Simulation summary

Compound; Symmetry; System; Method; Remark; Result; experiment
monoclinic Be2BiP3Si2; No. 5; -; r2SCAN; -; average volume per atom 18.8 Å3/atom; -
tetragonal GeSeTh; No. 139; -; r2SCAN; -; "D(E) averaged from about 0.4 eV below to about 0.4 eV above E_F 0.194 states/eV per atom; maximum zone-centre vibrational frequency of the computational cell 192.5 cm^-1"; -
tetragonal STiY; No. 129; -; HSE06; -; magnetic moment 0.30 μ_B/atom; -
hexagonal AlCOSc; No. 186; -; DD-RSH-CAM; -; calculated lowest direct band-gap energy E_dir 3.706 eV; -
famatinite Cu3SbS4; I-42m; -; HISS; doubtful; calculated lowest direct band-gap energy E_dir 0.858 eV; band gap 0.74 eV (famatinite, 298 K)
rhombohedral Al3Ga4Sb7; No. 160; -; PBEsol; -; "lowest ω_opt(Γ) (< 0 if imaginary) 26.63 cm^-1; lattice thermal conductivity (κ_xx + κ_yy + κ_zz)/3 at 300 K 23.81 W/m-K; in-plane (⊥ c) lattice thermal conductivity at 300 K 25.87 W/m-K; lattice thermal conductivity κ_L along c at 300 K 19.69 W/m-K; average lattice thermal conductivity of the isotopically pure crystal at 300 K 24.24 W/m-K"; -
K2NiF4-type Ba2O4Sn; -; +4.5% uniaxial strain along [100], other dimensions held; rigid-ion Morse (force field); -; "strain energy E_s 16.78 meV atom⁻¹; tension-positive uniaxial stress 6.786 GPa"; -
tetragonal Al2BaTe4; No. 97; -; TASK; -; calculated band-gap energy 2.97 eV; -
tetragonal AlLiS2; No. 115; -; PBEsol; -; compression modulus 51 GPa; -
tetragonal In3LaPt; No. 107; -1% biaxial strain in the (001) plane; r2SCAN; -; "D(E) averaged from about 0.2 eV below to about 0.2 eV above E_F 0.438 states/eV per atom; strain energy E_s 0.377 meV atom⁻¹; mean in-plane normal stress in the tension-positive convention -0.480 GPa"; -
cubic Cu3S4Zr; No. 215; on the lattice of TiCu3S4; LDA; doubtful: the average over energy may be far from the value at the Fermi level itself, and can even change the other way; D(E) averaged from about 0.2 eV below to about 0.2 eV above E_F 0.813 states/eV per atom; -
monoclinic Mg4STe3; No. 8; +2% biaxial strain in the (001) plane, other dimensions held; r2SCAN; -; low-frequency dielectric constant 7.6; -